{"formula": "aminated monoclinic HfO2(001), with 3.8 bridging NH2 and 3.8 bridging OH per nm²", "case": "reaction Ru(EtCp)2 → Ru(EtCp)* + EtCp* (Ru(EtCp)2 = bis(ethylcyclopentadienyl)ruthenium), 1.06 nm² cell", "xc": "ωB97M-V//r²SCAN+rVV10", "remark": "r2SCAN+rVV10 missed its lab check on barriers; a lower path may exist; crowded by its periodic images; the slab has a lower form", "activation barrier (from the adsorbed state) [eV]": 3.43, "transition-state energy (relative to the separated reactants) [eV]": 2.33}